Computed values

Task: estimate the PBEsol result for rhombohedral Gd2CBr (space group R-3m).
Answer: f → unoccupied band transition energy within Hubbard-I 7.8 eV

Q: What does PBEsol give for Sm2Bi4O9 (space group P21212)?
A: The f → unoccupied band transition energy within Hubbard-I is 6.3 eV.